| Formula | Space group | System | Functional | Remark | Result |
|---|---|---|---|---|---|
| gas-phase reaction VCp2 + NH3 → VCp(NH2) + CpH | - | - | PBE0-D3(BJ) | not checked against measurements | ΔrH(298 K) 190.2 kJ/mol; ΔS of reaction at T = 298 K and p = 1 bar 73 J/(mol K) |
| Ge | - | point defect K_Ge | r2SCAN with HSE06 band edges | an unsure finite-size correction; a charge may not be stable; not converged with the cell's size; unreliable, as a larger cell changes the relaxation energy greatly; this method missed its lab check on levels | mean phonon energy of the q → q + 1 hole-capture transition with q = -2 16 meV |
| Ba-doped polar orthorhombic ZrO2 (Pca2₁) with Ba on 3.12% of cation sites and charge-compensating vacancies on 1.56% of O sites | - | (111) growth plane, +2% biaxial strain, disorder represented by a single quasi-random Zr31BaO63 supercell | LDA | not checked against measurements | cell parameter a 5.274 Å; b-axis lattice parameter 5.059 Å; c lattice parameter 5.086 Å |
| freestanding (001)-oriented HfO2 thin film 6 cation layers thick, cut from the ferroelectric orthorhombic Pca2_1 phase | - | polar c axis, 1×2 supercell, 3 OH⁻ adsorbed on the positive surface and as many H⁺ on the negative surface per 52 Å² cell | r2SCAN+rVV10 | not checked against measurements; sensitive to the arrangement of H; the k-mesh can miss a band edge | ionisation energy of the positively polarised face 7.16 eV; ionization energy of the negative polar surface 6.43 eV; electron affinity χ of the positively poled surface 2.76 eV; electron affinity (negative polarization face) 2.02 eV; calculated bandgap energy (counting any surface states) 4.4 eV |
| pristine W(110) | - | bis(tert-butylimido)bis(dimethylamido)molybdenum adsorbed on a full inhibitor layer of (dimethylamino)trimethylsilane (bound by SiMe3(NMe2) → SiC5H14N* + ½ H2; 2.0 per nm²), cell footprint 1.48 nm² | transition-state theory on optB88-vdW//r2SCAN+rVV10 | not checked against measurements; its electronic state is in doubt; with estimated vibrations | log10 of the rate coefficient for molecular desorption in s⁻¹ at 150 °C 9.7; log10 of the rate coefficient for molecular desorption in s⁻¹ at 250 °C 11.6; log10 of the rate coefficient for molecular desorption in s⁻¹ at 350 °C 12.9 |
| bare Ir(111) surface | - | I atom (bonded to 3 Ir of the surface; one of 2 alike) of reacted SiH2I2 (split into SiH (on Ir), H (on Ir) and 2 × I (on Ir)), areal coverage of 0.98 per square nanometer | RPBE ΔSCF on r2SCAN+rVV10 geometries | its lab check passed, but had no case like this; other products may be lower | I 3d5/2 core-level binding energy (CLBE, Fermi-level reference, aligned to one measured peak) 619.92 eV |
| a-InGaZnO4 | - | O atom (bonded to 2 In and 1 Ga; to 2 In, 1 Ga and 1 Zn without the defect; 2.59 Å from the defect) at an O vacancy holding one H (charge -1; as H on metal; the missing O was bonded to 1 In, 2 Ga and 1 Zn; nearest metals Zn at 1.8 Å, Ga at 2.2 Å, Ga at 2.4 Å, In at 2.5 Å and Ga at 2.9 Å) | r2SCAN | such values missed their lab check; a learned potential made the glass; it may ionize in a larger cell; metals trap two of the electrons, and in HSE06 such forms are almost never as stable as charge +1; includes a lasting rearrangement of the glass | ¹⁷O QCC (C_Q) 6.00 MHz; electric-field-gradient (EFG) asymmetry η 0.30 |
| amorphous SiO2 surface bearing 4.1 OH groups per nm² | - | bis(cyclopentadienyl)dimethylhafnium adsorbed on a full inhibitor layer of bis(dimethylamino)dimethylsilane (bound by SiMe2(NMe2)2 + H* → SiC4H12N* + C2H7N; 2.1 per nm²), less one molecule per cell,, lateral cell area 1.45 nm², under 10 Pa of gas | transition-state theory on optB88-vdW//r2SCAN+rVV10 | not checked against measurements; one patch of a glass that a learned potential made; the reference layer relaxed to a lower form; the slab has a lower form; with estimated vibrations | log10 θ_eq of the intact molecule at 250 °C, neglecting reactions -4.2 |
| wurtzite AlN with B on 4.17% of the cation sites | - | (0001) film at +3% biaxial strain, one quasi-random Al46B2N48 cell, uniform polarization reversal through the layered hexagonal structure | HSE06 on r2SCAN+rVV10 geometries | not checked against measurements | energy barrier for polarization reversal 231.8 meV per formula unit |
| beta-Si3N4 | P63/m, No. 176 | point defect Ta_Si, M_tot = 1 μ_B at q = 0, M_tot = 0 μ_B at q = -1 | HISS | the spin is unsure; a lower electronic state was found; such barriers missed their lab check, and real ones can be far lower | classical barrier for electron capture at charge state 0 (configuration-coordinate diagram) 0.18 eV; Marcus barrier for electron capture in charge state 0 0.05 eV |
| F-substituted H:Si(100)-(2×1) (3.4 F/nm² replacing H, originally one H per dimer atom) | - | recoil ejection of F from the surface, 6.824 eV primary knock-on atom F in the topmost position, 1 F–Si bond to the slab, directed along the normal toward vacuum, 1.18 nm² cell, 0 K, one simulation | r2SCAN molecular dynamics | - | local magnetic moment in the atomic spheres of the F at 6.76 fs 0.00 μB; local magnetic moment in the atomic spheres of the F at 14.86 fs 0.00 μB; local magnetic moment in the atomic spheres of the F at 23.86 fs 0.00 μB; local magnetic moment in the atomic spheres of the F at 35.86 fs 0.46 μB; local magnetic moment in the atomic spheres of the F at 50.86 fs 0.53 μB; local magnetic moment in the atomic spheres of the F at 67.36 fs 0.56 μB |
| the reaction SiH* → H* + Si* on Rh(211) precovered with 20.6 Si per nm² | - | 1.07 nm² cell | harmonic transition-state theory on RPBE//rev-vdW-DF2 | the surface itself rearranges; the layer rearranges into a lower form than its reference; the layer has a lower arrangement that the search missed; the barrier may be too high, as the path starts above the reactants' lowest state; counts from the reactant's rearranged layer; the top may be too high, as its layer is in a higher form than the reactant's; a lower path, on which other bonds change too, may exist | 200 °C forward rate constant, log10(k/s⁻¹) -1.2; 300 °C forward rate constant, log10(k/s⁻¹) 1.2; 400 °C forward rate constant, log10(k/s⁻¹) 2.9 |